Computed values

Calculations on neutral Zn_{Hg} in Hg2Zn3S4Se in I-4m2 (30 atoms per supercell, pure elements as reference) with DFT-HSE06 yield an E_f of -1.42 eV.

With DFT-r2SCAN, we obtain for neutral v_{Sn} (9-fold site) in Y3NiSn5 in P31m (simulation box of 27 atoms) an average nearest-neighbor outward relaxation at the defect site of -0.107 Å and a maximum change in position of a host atom of 0.284 Å.

With PBEsol+D3(BJ), we obtain for a (110) slab of Sr2SnS3 in C2/c (thickness t = 10.8 Å) an ionization energy of 4.06 eV.

Calculations on the (11-20) surface of LaFe2Si in R3m (7.8 Å film) with DFT-HSE06 (remark: doubtful) yield an electron work function of 3.61 eV.

Calculations on SrRuZnP in P4/nmm with vdW-DF-C09 yield a DOS within ~0.2 eV of EF of 0.437 states/eV per atom.

With TM, we obtain for a sheet of Hf4ZrSe10 in C2/m (1 layer) an ionization energy of 5.65 eV.

Calculations on Zn_{Ag} in Ag2HgO4 in I4_1/a (substituted fraction x = 1/8) with DFT-PBEsol (remark: doubtful: the moment doesn't fit the electron count, so bands are partly filled on this k-mesh) yield a net spin magnetisation per cell of 0.895 μ_B and a largest atomic spin magnetic moment of 0.161 μ_B.

Calculations on a (100) film of Tc2P3 (about 10 Å thick) with DFT-r2SCAN yield an electron work function of 5.17 eV.

With DFT-PBEsol, we obtain for a (110) slab of Pd4Au3 in Immm (thickness t = 11.4 Å) an electron work function of 5.46 eV.

Calculations on BaAg2F12 in P-4m2 with PET-MAD-S 1.6+D3(BJ) (machine-learned potential) yield a K0 of 23 GPa.

Calculations on a (10-10) slab of Rb3HCl2 in P-3m1 (thickness t = 11.7 Å) with DFT-PBEsol yield an ionization energy of 3.53 eV.

With DFT-PBEsol, we obtain for neutral v_{K} in RbK2Ag3Sb2 in R-3m (32 atoms per supercell, pure elements as reference) an E_f of 1.99 eV.

With WC, we obtain for CuInSTe in Cc (remark: doubtful: the gap is so narrow that the bands may be inverted) a conduction-band effective mass of 0.05 m_0.

Calculations on P_{Se} (next to 2 Pb and 3 Sn) in PbSnSSe in Cm (substituted fraction x = 1/6) with DFT-HSE06 (remark: doubtful: it includes the strain energy of another functional's geometry) yield a substitution energy of 1.94 eV.

Calculations on a (110) slab of BaCa4Zn in P4/mmm (thickness t = 8.1 Å) with DFT (LDA) yield an electron work function of 2.79 eV.

Calculations on neutral Al_{Ni} (site 1 of 3) in CoNi3Cu2Al6 in Amm2 (simulation box of 24 atoms) with DFT-HSE06 yield a DOS within ~0.4 eV of EF of 0.169 states/eV per atom, a spin polarisation in the vicinity of the Fermi level of -9.30 %, a net spin magnetisation per cell of 2.333 μ_B and a largest atomic spin magnetic moment of 1.371 μ_B.